Task: estimate the r²SCAN result for Pd5Co [Cmmm, #65].
Answer: net magnetic moment μ 0.62 μB/atom

Q: What does optB88-vdW give for PbMnSr2Te4 [P2/m, #10] (keeping the Sr2CaPbTe4 lattice)?
A: The net magnetic moment μ is 0.62 μB/atom.

Q: What does GGA-PBEsol give for AlPtRhMn [F-43m, #216] (keeping the MnCoPtAl lattice)?
A: The net magnetic moment μ is 1.11 μB/atom.

Q: What does HISS give for GaAu2Mn [Fm-3m, #225] (uniaxial strain ε = -1.2% along [110])?
A: The net magnetic moment μ is 1.13 μB/atom.